First-principles data

Cd<sub>3</sub>Sb<sub>2</sub>Se<sub>6</sub> [I-43m, #217] was studied in r2SCAN+rVV10, where its phonon energy under which nine tenths of the ions' screening lies equals 27 meV.